Calculated properties

Calculations on monoclinic NO₃Cl (chlorine nitrate) (P2₁) with DFT (r2SCAN) yield an electric field gradient Vzz at the Cl site of 60.59 10²¹ V/m², a chlorine quadrupole asymmetry parameter of 0.07, a NQR frequency ν(³⁵Cl) of 59.89 MHz and a ³⁵Cl nuclear quadrupole coupling constant of 119.69 MHz. With r²SCAN+D4, we obtain for rhombohedral AuICl₂ (R3m) (element: Cl) an electric field gradient Vzz at the Cl site of 28.03 10²¹ V/m², a chlorine quadrupole asymmetry parameter of 0.32, a ³⁵Cl nuclear quadrupole coupling constant of 55.36 MHz and a NQR frequency ν(³⁵Cl) of 28.17 MHz. With DFT (r2SCAN), we obtain for NO2Cl (P21) an electric field gradient Vzz at the Cl site of 45.27 10²¹ V/m², a chlorine quadrupole asymmetry parameter of 0.14, a NQR frequency ν(³⁵Cl) of 44.86 MHz and a ³⁵Cl nuclear quadrupole coupling constant of 89.44 MHz. Calculations on rhombohedral AgBrCl₆ (R-3) with r²SCAN+rVV10 yield an electric field gradient Vzz at the Cl site of 31.91 10²¹ V/m², a chlorine quadrupole asymmetry parameter of 0.22, a NQR frequency ν(³⁵Cl) of 31.78 MHz and a ³⁵Cl nuclear quadrupole coupling constant of 63.04 MHz. Calculations on rhombohedral TeCl₃F₃ (R3m) with r²SCAN+D4 yield an electric field gradient Vzz at the Cl site of 33.50 10²¹ V/m², a chlorine quadrupole asymmetry parameter of 0.00, a NQR frequency ν(³⁵Cl) of 33.09 MHz and a ³⁵Cl nuclear quadrupole coupling constant of 66.18 MHz. With DFT (r2SCAN), we obtain for triclinic GeBr₅Cl (P1) an electric field gradient Vzz at the Cl site of 45.12 10²¹ V/m², a chlorine quadrupole asymmetry parameter of 0.01, a NQR frequency ν(³⁵Cl) of 44.56 MHz and a ³⁵Cl nuclear quadrupole coupling constant of 89.13 MHz. Calculations on monoclinic VClOF₆ (Pm) with r²SCAN+D4 yield an electric field gradient Vzz at the Cl site of -75.52 10²¹ V/m², a chlorine quadrupole asymmetry parameter of 0.17, a NQR frequency ν(³⁵Cl) of 74.93 MHz and a ³⁵Cl nuclear quadrupole coupling constant of 149.18 MHz. Calculations on triclinic CeCl₂F₆ (P-1) with r²SCAN+rVV10 yield an electric field gradient Vzz at the Cl site of 76.45 10²¹ V/m², a chlorine quadrupole asymmetry parameter of 0.01, a NQR frequency ν(³⁵Cl) of 75.51 MHz and a ³⁵Cl nuclear quadrupole coupling constant of 151.02 MHz. Calculations on SnCl4 (P-43m) with DFT (r2SCAN) yield an electric field gradient Vzz at the Cl site of 25.54 10²¹ V/m², a chlorine quadrupole asymmetry parameter of 0.00, a NQR frequency ν(³⁵Cl) of 25.23 MHz and a ³⁵Cl nuclear quadrupole coupling constant of 50.46 MHz. Calculations on orthorhombic TeO₂Cl₂ (Cmce) with r²SCAN+D4 yield an electric field gradient Vzz at the Cl site of 32.12 10²¹ V/m², a chlorine quadrupole asymmetry parameter of 0.00, a NQR frequency ν(³⁵Cl) of 31.73 MHz and a ³⁵Cl nuclear quadrupole coupling constant of 63.46 MHz. Calculations on monoclinic Ag₃IBr₃Cl (C2/m) with r²SCAN+rVV10 yield an electric field gradient Vzz at the Cl site of 39.09 10²¹ V/m², a chlorine quadrupole asymmetry parameter of 0.04, a NQR frequency ν(³⁵Cl) of 38.62 MHz and a ³⁵Cl nuclear quadrupole coupling constant of 77.23 MHz. Calculations on GaPBr4Cl4 (P-4m2) with r²SCAN+D4 yield an electric field gradient Vzz at the Cl site of 32.47 10²¹ V/m², a chlorine quadrupole asymmetry parameter of 0.02, a NQR frequency ν(³⁵Cl) of 32.07 MHz and a ³⁵Cl nuclear quadrupole coupling constant of 64.14 MHz. Calculations on hexagonal GaTeCl (P6₃mc) with r²SCAN+D4 yield an electric field gradient Vzz at the Cl site of 19.74 10²¹ V/m², a chlorine quadrupole asymmetry parameter of 0.00, a NQR frequency ν(³⁵Cl) of 19.49 MHz and a ³⁵Cl nuclear quadrupole coupling constant of 38.99 MHz. With PBE+D3, we obtain for hexagonal HCl (hydrogen chloride) (P6₃/m) (element: Cl) an electric field gradient Vzz at the Cl site of 29.52 10²¹ V/m², a chlorine quadrupole asymmetry parameter of 0.17, a ³⁵Cl nuclear quadrupole coupling constant of 58.32 MHz and a NQR frequency ν(³⁵Cl) of 29.29 MHz. Calculations on tetragonal AgBr₅Cl₄ (I4/m) with r²SCAN+rVV10 yield an electric field gradient Vzz at the Cl site of 39.29 10²¹ V/m², a chlorine quadrupole asymmetry parameter of 0.24, a NQR frequency ν(³⁵Cl) of 39.19 MHz and a ³⁵Cl nuclear quadrupole coupling constant of 77.63 MHz. Calculations on hexagonal NCl₃ (trichloroamine) (P6₃) with DFT (r2SCAN) yield an electric field gradient Vzz at the Cl site of 49.82 10²¹ V/m², a chlorine quadrupole asymmetry parameter of 0.03, a NQR frequency ν(³⁵Cl) of 49.22 MHz and a ³⁵Cl nuclear quadrupole coupling constant of 98.43 MHz. Calculations on Te2Cl (C2/m) with r²SCAN+D4 yield an electric field gradient Vzz at the Cl site of -7.97 10²¹ V/m², a chlorine quadrupole asymmetry parameter of 0.35, a NQR frequency ν(³⁵Cl) of 8.03 MHz and a ³⁵Cl nuclear quadrupole coupling constant of 15.75 MHz. Calculations on HfTe4Cl6 (P-1) with r²SCAN+D4 yield an electric field gradient Vzz at the Cl site of 6.23 10²¹ V/m², a chlorine quadrupole asymmetry parameter of 0.65, a NQR frequency ν(³⁵Cl) of 6.57 MHz and a ³⁵Cl nuclear quadrupole coupling constant of 12.30 MHz. With r²SCAN+rVV10, we obtain for trigonal Cs₂CeCl₆ (cesium hexachlorocerate(IV)) (P-3m1) an electric field gradient Vzz at the Cl site of 3.51 10²¹ V/m², a chlorine quadrupole asymmetry parameter of 0.38, a NQR frequency ν(³⁵Cl) of 3.55 MHz and a ³⁵Cl nuclear quadrupole coupling constant of 6.93 MHz. With DFT (r2SCAN), we obtain for monoclinic SO₄Cl₂ (C2) an electric field gradient Vzz at the Cl site of 68.09 10²¹ V/m², a chlorine quadrupole asymmetry parameter of 0.04, a NQR frequency ν(³⁵Cl) of 67.27 MHz and a ³⁵Cl nuclear quadrupole coupling constant of 134.50 MHz. Calculations on rhombohedral HgPdCl₆ (R-3c) with r²SCAN+rVV10 yield an electric field gradient Vzz at the Cl site of 26.90 10²¹ V/m², a chlorine quadrupole asymmetry parameter of 0.50, a NQR frequency ν(³⁵Cl) of 27.63 MHz and a ³⁵Cl nuclear quadrupole coupling constant of 53.13 MHz. With DFT (r2SCAN), we obtain for monoclinic AuBrCl₂ (C2/m) an electric field gradient Vzz at the Cl site of 33.64 10²¹ V/m², a chlorine quadrupole asymmetry parameter of 0.09, a NQR frequency ν(³⁵Cl) of 33.27 MHz and a ³⁵Cl nuclear quadrupole coupling constant of 66.45 MHz.